Crystal  System  Theory  Remark  Result
amorphous In-Ga-Zn-O (In:Ga:Zn = 10:1:1)  In atom (neighbours O at 2.11, 2.17, 2.21 and 2.43 Å; H at 1.74 Å; nearest metal Ga at 3.09 Å; 1.74 Å from the defect) at an O vacancy with one H 2.5 Å away (charge -1; as H on metal; the missing O was bonded to 3 In and 1 Ga; the metals nearest to the vacant site are Ga at 1.6 Å, In at 2.1 Å, In at 2.2 Å, In at 2.4 Å and In at 3.6 Å)  LAK ΔSCF on r2SCAN geometries  not checked against measurements; a learned potential made the glass; the structure isn't a minimum in HSE06; metals trap two of the electrons, and in HSE06 such forms are almost never as stable as charge +1; without the cell's charged background, about 0.2 eV higher per unit of positive charge  ΔBE(In 3d) relative to the In mean in the defect-free film 0.24 eV
amorphous In-Ga-Zn oxide (In:Ga:Zn = 1:4:1)  In atom (with a share of the trapped electrons; neighbours O at 2.17, 2.19, 2.29 and 2.32 Å; nearest metal Zn at 2.57 Å; 4.3 Å from the defect) at interstitial H (charge -1; as a hydroxyl; nearest metals Zn at 2.3 Å, Ga at 2.3 Å, In at 2.5 Å, Ga at 2.8 Å and Ga at 3.0 Å)  HSE06 ΔSCF on r2SCAN geometries  not checked against measurements; a learned potential made the glass; metals trap two of the electrons, and in HSE06 such forms are almost never as stable as charge +1; without the cell's charged background, about 0.2 eV higher per unit of positive charge  ΔBE(In 3d) relative to the In mean in the defect-free film -0.62 eV
amorphous In-Ga-Zn oxide (In:Ga:Zn = 1:3:2)  In atom (with a share of the trapped electrons; neighbours O at 2.15, 2.16 and 2.35 Å; nearest metal Ga at 2.74 Å; 1.79 Å from the defect) at an O vacancy (charge 0; the missing O was bonded to 1 In and 2 Ga; nearest metals Ga at 1.8 Å, In at 1.8 Å, Ga at 2.8 Å, Ga at 3.3 Å and Zn at 3.3 Å)  LAK ΔSCF on r2SCAN geometries  not checked against measurements; a learned potential made the glass  ΔBE(In 3d) relative to the In mean in the defect-free film -0.26 eV
amorphous In-Ga-Zn-O (In:Ga:Zn = 2:1:2)  In atom (neighbours O at 2.18, 2.18, 2.19 and 2.22 Å; H at 1.89 and 2.10 Å; nearest metal Zn at 3.00 Å; 1.89 Å from the defect) at an O vacancy holding two H (charge 0; as two H on metals; the missing O was bonded to 3 In and 1 Zn; nearest metals In at 2.0 Å, Zn at 2.1 Å, In at 2.2 Å, In at 2.3 Å and Zn at 3.6 Å)  LAK ΔSCF on r2SCAN geometries  not checked against measurements; a learned potential made the glass  ΔBE(In 3d) relative to the In mean in the defect-free film 0.15 eV
amorphous In-Ga-Zn-O (In:Ga:Zn = 3:1:1)  In atom (with a share of the trapped electrons; neighbours O at 2.14, 2.18, 2.22 and 2.23 Å; nearest metal Ga at 2.60 Å; 2.26 Å from the defect) at an O vacancy holding one H (charge -1; as H on metal; the missing O was bonded to 3 In and 1 Zn; nearest metals In at 2.0 Å, Zn at 2.2 Å, In at 2.3 Å, In at 2.3 Å and Ga at 3.0 Å)  LAK ΔSCF on r2SCAN geometries  not checked against measurements; a learned potential made the glass; it may ionize in a larger cell; metals trap two of the electrons, and in HSE06 such forms are almost never as stable as charge +1; includes a lasting rearrangement of the glass; without the cell's charged background, about 0.2 eV higher per unit of positive charge  ΔBE(In 3d) relative to the In mean in the defect-free film -0.70 eV
amorphous In-Zn-O with In:Zn = 1:3  In atom (neighbours O at 2.11, 2.15 and 2.26 Å; H at 1.84 and 1.87 Å; nearest metal In at 3.18 Å; 1.74 Å from the defect) at an O vacancy holding two H (charge 0; as two H on metals; the missing O was bonded to 3 In and 1 Zn; nearest metals In at 1.7 Å, Zn at 2.3 Å, In at 2.4 Å, In at 2.7 Å and In at 3.6 Å)  LAK ΔSCF on r2SCAN geometries  not checked against measurements; a learned potential made the glass  ΔBE(In 3d) relative to the In mean in the defect-free film 0.00 eV
amorphous In-Zn-O with In:Zn = 2:1  In atom (neighbours O at 2.04, 2.05, 2.10, 2.13 and 2.22 Å; nearest metal In at 3.12 Å), defect-free, quenched sample 8  r2SCAN ΔSCF  not checked against measurements; a learned potential made the glass  ΔBE(In 3d) relative to the In mean in the defect-free film 0.34 eV
amorphous In-Ga-Zn oxide (In:Ga:Zn = 1:2:1)  In atom (with a share of the trapped electrons; neighbours O at 2.15, 2.17, 2.25 and 2.30 Å; nearest metal Ga at 2.76 Å; 2.13 Å from the defect) at an O vacancy with one H 3.9 Å away (charge -1; as H on metal; the missing O was bonded to 2 Ga and 1 Zn; the metals nearest to the vacant site are Ga at 1.3 Å, Ga at 2.1 Å, In at 2.1 Å, Ga at 3.3 Å and Ga at 3.4 Å)  LAK ΔSCF on r2SCAN geometries  not checked against measurements; a learned potential made the glass; metals trap two of the electrons, and in HSE06 such forms are almost never as stable as charge +1; without the cell's charged background, about 0.2 eV higher per unit of positive charge  ΔBE(In 3d) relative to the In mean in the defect-free film -0.35 eV
amorphous InGaZnO4 capped with amorphous SiO2  In atom (bonded to 6 O at 2.03 to 2.27 Å; bonded to the added O; 4.6 Å into the amorphous InGaZnO4 from the interface) at interstitial O (charge -2; 3.6 Å into the amorphous InGaZnO4 from the interface) in a stack  HSE06 ΔSCF  atoms' shifts narrowly missed their lab check; one small model of the interface; includes a wider rearrangement of the stack  ΔBE(In 3d) vs. the interior mean of defect-free amorphous InGaZnO4 -1.06 eV
amorphous In2O3 capped with amorphous HfO2  In atom (bonded to 5 O at 2.03 to 2.50 Å; 2.4 Å from the defect's centre; 3.1 Å into the amorphous In2O3 from the interface) at an O vacancy (charge 0; 1.3 Å into the amorphous In2O3 from the interface) in a stack  r2SCAN ΔSCF on HSE06 geometries  atoms' shifts narrowly missed their lab check; one small model of the interface  ΔBE(In 3d) vs. the interior mean of defect-free amorphous In2O3 -0.11 eV
amorphous Al2O3 on amorphous InGaZnO4  In atom (bonded to 5 O at 2.11 to 2.38 Å; 4.4 Å from the defect's centre; 0.7 Å into the amorphous Al2O3 from the interface) at an O vacancy with added H (charge +3; 3.4 Å into the amorphous Al2O3 from the interface) in a stack  r2SCAN ΔSCF on HSE06 geometries  atoms' shifts narrowly missed their lab check; one small model of the interface; includes a wider rearrangement of the stack; atoms move off their sites; the passivant doesn't stay bonded at the defect  In 3d binding energy shift with respect to the same atom without the defect 0.75 eV
amorphous In-Ga-Zn-O (In:Ga:Zn = 4:1:1)  In atom (with a share of the trapped electrons; neighbours O at 2.06, 2.10, 2.15 and 2.35 Å; nearest metal In at 2.97 Å; 1.94 Å from the defect) at an O vacancy (charge 0; the missing O was bonded to 4 In; nearest metals In at 1.6 Å, In at 1.9 Å, In at 2.0 Å, In at 2.7 Å and In at 3.6 Å)  HSE06 ΔSCF on r2SCAN geometries  not checked against measurements; a learned potential made the glass  ΔBE(In 3d) relative to the In mean in the defect-free film 0.24 eV